Simulation summary

GGA-PBEsol run on Sr,Ta-codoped polar orthorhombic Hf0.5Zr0.5O2 (Pca2₁) with 6.25% Sr and 12.5% Ta on the cation sites, σ = 0, Hf13Zr13Ta4Sr2O64 SQS (one configuration), lowest path found for P reversal of 32 f.u., no constraint on the path (remark: not checked against measurements) finished: energy barrier for polarization reversal = 26.3 meV per formula unit
BEEF-vdW on rescaled rev-vdW-DF2 geometries run on a layer of atomic O on the stepped Ir(211) surface, 15.1 O atoms/nm² (remark: the same calculation in rev-vdW-DF2 missed its lab check on pure metals) finished: average O adsorption energy referenced to gaseous H2O less H2, negative if exothermic = 1.15 eV
r2SCAN + harmonic transition-state theory run on trigonal Ni2Al3 (P-3m1, trigonal), interstitial N (N_i) diffusion, fastest direction, in the (001) plane, at 1 bar N2, assuming a dilute solution and no compound formation (remark: not checked against measurements; the lowest interstitial has a host atom off its site, which may take a high barrier to reach; in the undisturbed crystal it would dissolve less, bind to vacancies more strongly and perhaps move faster; the barrier within one plane is at rougher settings; one hop wasn't confirmed by a DFT saddle, so a barrier may be higher; reaching this path from the most stable site may cost more) finished: log₁₀ of the permeability Φ (atoms m⁻¹ s⁻¹) at 100 °C = -1.1, log₁₀ of the permeability Φ (atoms m⁻¹ s⁻¹) at 400 °C = 7.1, log₁₀ of the permeability Φ (atoms m⁻¹ s⁻¹) at 800 °C = 11.0
r²SCAN run on InGaZnO4:Sn (R3m) at a doping concentration of 4.9×10²⁰ cm⁻³ (4% of Zn replaced), crystal with separate Ga and Zn layers, neutral dopants in a periodic supercell, undoped r2SCAN lattice parameters, without SOC (remark: not checked against measurements) finished: number of delocalised electrons contributed per dopant = 2
r2SCAN-D4/SMD//B3LYP-D4 run on reaction CH3C(O)OOH + SiF3(Si(GeH3)2(SiH3)) → CH3COOH + SiF3(OSi(GeH3)2(SiH3)) in water, 1 molar in pure water, molecules treated as undissociated, explicit solvent omitted (remark: checked against only a few measurements) finished: free energy of reaction ΔG_r (T = 25 °C) = -485.7 kJ mol⁻¹
HSE06 at r2SCAN's lattice run on C (Fd-3m), interstitial N, charge -1, C2v symmetry, local vibrational mode: the highest of 2, mainly a stretch of C-N finished: harmonic vibrational wavenumber = 1885 cm^-1
harmonic transition-state theory on RPBE//rev-vdW-DF2 run on Ni(CO)4* dissociation to Ni(CO)3* and CO* on Ni–Si-terminated NiSi(111) with an adlayer of 7.8 Ni atoms nm⁻², supercell area of 1.16 nm² (remark: an adsorbed state may be short-lived; it may split as it lands; the saddle is mainly another motion than the bond's breaking; may be too fast, as any rise to the separated fragments isn't counted) finished: log10 of the rate constant of the forward reaction in s⁻¹ at 200 °C = 11.6, log10 of the rate constant of the forward reaction in s⁻¹ at 300 °C = 11.7, log10 of the rate constant of the forward reaction in s⁻¹ at 400 °C = 11.8
r²SCAN run on an extra Pd atom in amorphous Ir45Ta55, relaxed from the largest voids, mean over sites (remark: this method missed its lab check; a learned potential made the glass; single hops understate the barrier to diffusion) finished: migration barrier of the lowest-energy single hop, relative to its starting site = 1.51 eV
r2SCAN on r2SCAN+rVV10 geometries run on amorphous HfO2 with 6.7 OH per nm², Cl atom (bonded to Sn, and to Hf of the surface) of intact adsorbed SnCl4, coverage 0.84 per nm² (remark: one small patch, and a learned potential made the glass) finished: atoms-in-molecules (AIM) charge on Cl in the ground state = -0.64 e, net Bader charge of the core-ionized chlorine atom, core-hole charge included = 0.04 e, extra electrons in the adsorbate's Bader volumes with the core hole relative to the ground state (overestimate of charge transfer) = 0.18
PBEsol ΔSCF on r2SCAN+rVV10 geometries run on Si(111), with one Cl on each top Si atom, F atom (bonded to Si of the surface; F-surface Si 1.57 Å; one of 2 alike) of reacted ClF3 (split into Cl (on Si), 2 × F (on Si) and Cl2FSi (with Cl2Si from the slab, with no bond to the surface)), coverage 0.87 per nm² (remark: other products may be lower) finished: binding energy E_b of the fluorine 1s level with respect to the vacuum level of the surface without adsorbates (calibrated to one measured line) = 692.53 eV
DD-RSH-CAM run on orthorhombic Ta3N5 (Cmcm, orthorhombic), F interstitial (remark: the guest may have taken a host atom's site) finished: minimum F–Ta interatomic distance in charge state +5 = 2.14 Å
LC-ωPBE-D3(BJ)/SMD//B3LYP-D4 run on the aqueous cleavage of the Si-N bond of SiF3-NHBH2 (a cluster model of SiBN) by HF with H3O⁺, 3 further explicit waters, etchant at 1 mol/L, its parts already together, associative path (remark: this method missed its lab check) finished: relative Gibbs energy of the pre-reactive complex (25 °C, separated reactants as zero) = 29.6 kJ mol⁻¹, relative Gibbs energy of TS1 (Si-F bond forming and H transfer, 25 °C, separated reactants taken as zero) = 44.2 kJ mol⁻¹, ΔG(INT1, adduct) at 25 °C relative to separated reactants = 37.3 kJ mol⁻¹, ΔG‡(TS2, H transfer) measured from the separated reactants at 25 °C = 59.7 kJ mol⁻¹, second-intermediate free energy referenced to the free reactants (adduct, 25 °C) = 17.0 kJ mol⁻¹, free energy of the product complex with respect to the isolated reactants at 25 °C = -20.4 kJ mol⁻¹
DD-PBE0 on HSE06 geometries run on bixbyite Y2O3, complex of a H interstitial and a F substitutional on O, charge -1, spin 1/2, about C1 symmetry, nucleus: Y with 6 O at 2.25 to 2.38 Å, 3.75 Å from the atom with the most spin finished: net spin within the atom's Voronoi cell = 0.127 electrons
ωB97M-V//ωB97X-D3(BJ) run on gaseous Mn(iPr-amd)2, name: bis(N,N'-diisopropylacetamidinato)manganese (remark: not checked against measurements; spin-contaminated) finished: IE_v = 6.88 eV
LAK on r2SCAN geometries run on amorphous In-Ga-Zn oxide (In:Ga:Zn = 2:3:1), In atom (bonded to 6 O; 2.03 Å from the defect) at an O vacancy with one H 6.0 Å away (charge -1; as H on metal; the missing O was bonded to 1 In and 2 Ga; the metals nearest to the vacant site are In at 2.0 Å, Zn at 2.3 Å, Ga at 2.5 Å, Ga at 3.0 Å and In at 3.1 Å) (remark: such values missed their lab check, which had only other elements; a learned potential made the glass; it may ionize in a larger cell; metals trap two of the electrons, and in HSE06 such forms are almost never as stable as charge +1) finished: QCC C_Q for In-115 = -210 MHz
rev-vdW-DF2 on r2SCAN+rVV10 geometries run on single NH3 on free-standing 1L 1H-MoS2 (one molecule) with one Mo and all six of its S neighbours missing, chemisorbed (remark: one such state, which may not be the lowest) finished: total spin magnetic moment = 2 Bohr magnetons, largest opposing on-site moment, absolute value inside the PAW augmentation sphere = 0.16 Bohr magnetons, μ_max (PAW sphere) = 0.54 Bohr magnetons
r2SCAN-D4//ωB97X-D3(BJ) run on gas-phase reaction of Ir(CH2CHCH2)(CO)2 with SiH2Cl2 giving the oxidative-addition product Ir(CH2CHCH2)(SiH2Cl)Cl(CO)2 (remark: the same calculation in ωB97M-V missed its lab check on transition metals' reaction enthalpies; the path may end in a higher isomer of the product) finished: ΔH of reaction at 298 K = -31.9 kJ mol⁻¹
r²SCAN run on α-Al2O3 (R-3c), Ga on Al's site next to N on O's site, charge +4, C1 symmetry, atom: the defect's N, with 2 O and 2 Al as neighbours finished: on-site force constant along the stiffest axis (all other atoms fixed) = 36.2 eV/Å², on-site force constant along the intermediate principal axis (all other atoms fixed) = 27.2 eV/Å², smallest eigenvalue of the on-site force-constant matrix with all other atoms held fixed = 10.6 eV/Å²
r2SCAN+rVV10 with HSE06 band edges run on rock salt PbSe, Sn substitutional on Pb (remark: this method missed its lab check) finished: single stable charge state of the dopant = 0.00 e
rev-vdW-DF2 run on the reaction Ru(CH2CHCHCH2)(CO)3* → Ru(CH2CHCHCH2)(CO)2* + CO* on Ru(0001) precovered with 10.1 H per nm², 1.59 nm² cell (remark: the search may have missed a lower arrangement of the layer) finished: transition-state Ru–O bond length for the bond being broken = 3.14 Å, TS imaginary mode frequency with a frozen slab (absolute value) = 42 cm^-1, net Bader charge on the adsorbate in the activated complex = -0.93 e, zero-point energy contribution to the forward activation barrier = -0.03 eV
r2SCAN+rVV10 run on HfF4 in amorphous form, top Hf atom (originally bonded to 6 F) carrying 3 OCH3 (the surface has 3 F fewer), 1.39 nm² supercell (remark: one site of one small amorphous model) finished: q_Bader(Hf) = 2.74 e, sum of the Bader charges of the ligands = -1.79 e, Δz of the Hf atom (positive outward) = 0.10 Å, d_min(Hf–surface) = 2.12 Å, number of remaining Hf–surface bonds = 3
r2SCAN+rVV10 on r2SCAN geometries run on a-C:H (36% H) containing one added Mg atom, in charge state 0, mean value across supercells (remark: not checked against measurements; the glass is a bond-switching model; a lower path may be missing; the glass settles at the lowest site, which raises the barrier) finished: migration energy barrier to a distance of 10 Å, referenced to the lowest site = 2.40 eV
RPBE//rev-vdW-DF2 run on elementary step Me-amd_ads + H2O_ads → HMe-amd_ads + OH_ads on the (0001) facet of Co, HMe-amd: N,N'-dimethylacetamidine, Me-amd: N,N'-dimethylacetamidinate (remark: not checked against measurements) finished: ΔE_rxn (species adsorbed separately) = 0.15 eV
CCSD(T)//ωB97X-D3(BJ) run on gas-phase dissociative ionization e⁻ + YCl2(NHtBu) → YCl(NHtBu) + Cl⁺ + 2 e⁻ (remark: not checked against measurements) finished: reaction threshold energy from thermochemistry at 0 K = 18.28 eV